Computed values

- MoSe2, sheet, two layers, turned 180°, Se over Se: GGA-PBE ionisation energy 5.33 eV
- InS (indium(II) sulfide), 2D sheet, two layers, parallel, S over In: DFT-LDA ionisation energy 6.27 eV
- ScBiSe2Te, 2D sheet, two layers, turned 180°, Te over Sc: DFT-LDA (remark: doubtful) ionisation energy 6.38 eV
- GeBi2Te4, sheet, two layers, turned 180°, Te over a deeper Te: DFT-LDA (remark: doubtful) ionisation energy 5.11 eV
- Bi2Te2Se, 2D sheet: PBE+D3(BJ) ionisation energy 5.34 eV
- PbSe (lead monoselenide), 2D sheet, two layers, parallel, Pb over a hollow: DFT-LDA (remark: doubtful) ionisation energy 6.05 eV
- ZrS2 (zirconium disulphide), 2D sheet, two layers, turned 180°, S over S: r²SCAN+rVV10 ionisation energy 6.71 eV
- SnS2, sheet, two layers, turned 180°, S over S: MS2 ionisation energy 7.03 eV
- BiSbSeTe2, sheet, two layers, turned 180°, Te over Sb: HSE (remark: doubtful) ionisation energy 4.98 eV
- InGaSSe, 2D sheet, two layers, turned 180°, Se over In: RPBE+D3 (remark: doubtful) ionisation energy 6.25 eV
- HgGeSe2, 2D sheet, two layers, parallel, Se over Se: r²SCAN (remark: doubtful) ionisation energy 5.76 eV
- InGaSeTe, sheet, two layers, parallel, Se over Te: r²SCAN+D3(BJ) (remark: doubtful) ionisation energy 4.90 eV
- Bi2S3 (bismuth sulphide), 2D sheet: SCAN ionisation energy 6.62 eV
- MgI2 (magnesium diiodide), 2D sheet, two layers, parallel, I over a deeper I: PBE+D3(BJ) ionisation energy 6.32 eV
- Sb2SeTe2, 2D sheet, two layers, parallel, Te over Sb: HSE06@PBE (remark: doubtful) ionisation energy 5.37 eV
- Ga2SeS, 2D sheet, two layers, turned 180°, S over a hollow: r²SCAN+rVV10 (remark: doubtful) ionisation energy 5.74 eV